First-principles data

| formula | symmetry | system | method | remark | result |
|---|---|---|---|---|---|
| amorphous indium gallium oxide with an atomic In:Ga ratio of 1:1 | - | In atom (bonded to 5 O; to 6 O without the defect; 2.54 Å from the defect) at an O vacancy (charge 0; the missing O was bonded to 3 In and 1 Ga; nearest metals Ga at 1.7 Å, In at 2.0 Å, In at 2.5 Å, In at 2.7 Å and In at 3.2 Å) | r2SCAN | not checked against measurements; a learned potential made the glass; it may ionize in a larger cell; with the core hole its sign may differ | initial-state In 1s binding-energy shift (relative to its element's mean in the defect-free film) -0.11 eV; initial-state In 1s binding-energy shift (relative to the same atom without the defect) 0.17 eV |
| exchange reaction CoCl₂(g) + Al(CH₃)₃(g) → Co(CH₃)Cl(g) + Al(CH₃)₂Cl(g) | - | - | PBE0-D3(BJ)//ωB97X-D3(BJ) | not checked against measurements | reaction enthalpy at 298 K -10.9 kJ/mol |
| β-SiC | - | Se-for-C substitution, optimal growth conditions for doping, Se at -0.77 eV and C at -0.59 eV on a chemical-potential scale where the pure elements are 0 | r2SCAN with HSE06 band edges | not converged with the cell's size; not checked against measurements | formation energy with Fermi level at valence band top (charge +2) 0.39 eV; formation energy with Fermi level at valence band top (charge +1) 2.37 eV; formation energy with Fermi level in mid gap 2.61 eV |
| In-doped polar orthorhombic ZrO₂ (Pca2₁) with In on 12.5% of cation sites and charge-compensating vacancies on 3.12% of O sites | - | zero external stress, single Zr₂₈In₄O₆₂ SQS cell, concerted ferroelectric switching by O migration across the cation layers via Pbcm | r2SCAN | the same calculation in r2SCAN+rVV10 missed its lab check; real films switch at far lower fields | intrinsic coercive field from the path's steepest slope (forward) 14.5 MV/cm; intrinsic coercive field from the path's steepest slope (backward) 14.3 MV/cm |
| ZnO | - | Pb-for-Zn substitution | r2SCAN with HSE06 band edges | spin-orbit coupling matters here, and is left out; the host's gap may be too narrow | transition level above valence band (+2/+1) 0.99 eV; transition level below conduction band (+2/+1) 1.55 eV; transition level above valence band (+1/0) 1.48 eV; transition level below conduction band (+1/0) 1.07 eV |
| Rh | No. 225 | Pt on Rh's site at the intrinsic stacking fault on (111) | PBEsol on r2SCAN geometries | not checked against measurements | segregation energy (on the site nearest the fault plane, negative if bound) 0.035 eV; segregation energy (on the lowest site near the fault, negative if bound) 0.005 eV |
| polar orthorhombic ZrO₂ | - | F-for-O substitution, Wyckoff 4a site, coordinated by 3 Zr and 1 O, mean neighbour distance 2.23 Å | r2SCAN with HSE06 band edges + a polaron self-interaction correction | this method missed its lab check on levels | zero phonon line (hole capture at charge 0) 4.92 eV; relaxation energy (hole capture at charge 0) 0.79 eV; mean phonon energy (hole capture at charge 0) 66 meV; lower bound on the Huang Rhys factor (hole capture at charge 0) 11.8; classical barrier to nonradiative capture (hole capture at charge 0) 5.42 eV; emission width at 300 K (hole capture at charge 0) 0.58 eV |
| LiNi2P2 | I4/mmm | r2SCAN structure | PBEsol | - | mean Fermi velocity 4.56 ×10⁵ m/s |
| low-density amorphous structure of InGaZnO₄ at 5.24 grams per cubic centimetre | - | In atom (neighbours O at 2.10, 2.14, 2.15 and 2.24 Å; nearest metal Zn at 3.09 Å; 2.32 Å from the defect) with the most spin in its sphere at an O vacancy (charge +1; the missing O was bonded to 1 In, 1 Ga and 1 Zn; nearest metals In at 2.3 Å, Zn at 2.6 Å, Zn at 2.8 Å, Ga at 2.9 Å and In at 3.1 Å) | HSE06 on r2SCAN geometries | not checked against measurements; a learned potential made the glass; it may ionize in a larger cell; this method's Ga and In couplings were 30 to 70% too small in two measured radicals; the isotropic part lacks core polarization; this form is never the stable one in HSE06 | isotropic ¹¹⁵In hyperfine coupling 5899 MHz; principal ¹¹⁵In hyperfine value (smallest in size) 5825 MHz; principal ¹¹⁵In hyperfine value (middle in size) 5832 MHz; principal ¹¹⁵In hyperfine value (largest in size) 6040 MHz |
| amorphous indium gallium zinc oxide with an atomic ratio of In:Ga:Zn = 2:1:1 | - | O atom (bonded to 3 Ga; to 2 Ga and 1 Zn without the defect; 2.82 Å from the defect) at interstitial H (charge +1; as a hydroxyl; nearest metals Ga at 2.3 Å, In at 2.4 Å, Ga at 2.5 Å, Ga at 2.8 Å and In at 3.0 Å) | LAK on r2SCAN geometries | such values missed their lab check; a learned potential made the glass | quadrupole coupling C_Q of ¹⁷O 4.63 MHz |
| isolated slab with 5 metal-atom layers built from bulk ferroelectric Pca21 HfO₂ in the (111) orientation | - | polar axis: c, adsorbed HCl: 1 per face, cell area: 45 Å² | PBEsol on r2SCAN+rVV10 geometries | not checked against measurements; sensitive to the arrangement of H | vacuum level at the polarization's positive face minus that at its negative face -2.13 eV |
| tetragonal (P42/nmc) ZrO2 with Si on 6.25% of the cation sites | - | clamped to the polar phase's (001) plane at -3% biaxial strain, in its own lowest orientation, one quasi-random Zr30Si2O64 cell | r2SCAN+rVV10 | the tetragonal cell is distorted, and is tetragonal only on average | effective coordination number of Si 4.0; mean bond length of Si 1.660 Å; effective coordination number of Zr 6.4; mean bond length of Zr 2.126 Å; effective coordination number of O 3.0; mean bond length of O 2.068 Å |
| CuAl2 | I4/mcm | (301) surface, outer planes as cut: Cu/Al/Al/Cu at depths of 0.0/0.4/0.5/0.9 Å, axes: 6.0 × 6.0 × 4.9 Å | optB88-vdW//rev-vdW-DF2 | not checked against measurements | work function 4.31 eV |
| Ge | No. 227 | perfect 60° dislocation, Burgers vector 1/2⟨110⟩, line along ⟨110⟩, glide plane (111), core structure: shuffle set, reconstructed, split or spread over 6 Å, dipole array with cores 18 Å apart | r2SCAN | not checked against measurements; the cell has little or no gap, so it may not be converged | smallest bond angle (at the core) 82 degrees; largest bond angle (at the core) 159 degrees |
| (0001)-oriented α-Al₂O₃ with its surface hydroxylated to 15.3 bridging OH per nm² | - | O atom (in C2H6AlO3; bonded to 2 O) of the adsorbed product of the step O-AlMe2* + O3 → O-AlMe(OOOMe)* (earlier: AlMe3 monomer binds at O-H and loses Me as CH4), areal coverage of 0.73 per square nanometer | r2SCAN ΔSCF on r2SCAN+rVV10 geometries | not checked against measurements; the product may have lower forms; less sure, as electrons probably drifted into a level that the hole pulls down | core-level O 1s binding-energy shift (relative to O bonded to 2 O in gaseous O3) -8.79 eV; final-state (screening) part of the O 1s shift (relative to O bonded to 2 O in gaseous O3) -2.36 eV |
| bare (100) face of TiN | - | inhibitor layer of chlorotrimethylsilane (bound by SiMe3Cl → SiC3H9* + Cl*), 1.78 nm² slab cell, inhibitor loading 0.6 molecules/nm² | r2SCAN+rVV10 | its electronic state is in doubt | fraction of the surface covered by the molecules' van der Waals spheres 0.24; diameter of the widest opening 9.0 Å; mean height of the molecules' top atoms above the surface 4.9 Å |